Computed values

At the r²SCAN level, cubic PdAsSe(110) [P2$_{1}$3] (12.9 Å film) shows an average DOS within approximately ±0.2 eV of the Fermi level of 0.386 states/eV per atom. At the GGA-PBEsol level, the (100) surface of Pt2Ni3 [C2/m] (3.7 Å film) shows an average DOS within approximately ±0.2 eV of the Fermi level of 1.919 states/eV per atom, a spin polarization near E$_{F}$ of -73.79 % and a largest single-site spin moment (m$_{max}$) of 0.878 Bohr magnetons. At the GGA-PBEsol level, the (10-11) face of trigonal MgAl$_{2}$ intermetallic [P-3m1] (10.1 Å film) shows an average DOS within approximately ±0.2 eV of the Fermi level of 0.460 states/eV per atom. According to GGA-PBEsol, orthorhombic Ti$_{2}$SeS [Imm2] has an average DOS within approximately ±0.2 eV of the Fermi level of 0.190 states/eV per atom. According to vdW-DF-cx, tetragonal SrSi$_{2}$ (strontium disilicide) [I4$_{1}$/amd] has an average DOS within approximately ±0.2 eV of the Fermi level of 0.259 states/eV per atom. According to GGA-PBE, FeB-type NiY(001) (8.2 Å film) has an average DOS within approximately ±0.2 eV of the Fermi level of 0.757 states/eV per atom. At the GGA-PBE level, the (010) surface of TiNbSi4 [Amm2] (3.5 Å film) shows an average DOS within approximately ±0.2 eV of the Fermi level of 0.953 states/eV per atom. At the DFT-LDA level, the (11-20) face of rhombohedral zinc aluminum carbide (ZnAl$_{3}$C$_{3}$) [R3m] (5.1 Å film) shows an average DOS within approximately ±0.2 eV of the Fermi level of 0.167 states/eV per atom.